{"compound": "Pt5W", "space_group": "P4/mmm", "system": "under an applied pressure of 15 GPa", "method": "PBEsol", "DOS near EF (about ±0.2 eV) [states/eV per atom]": 1.115}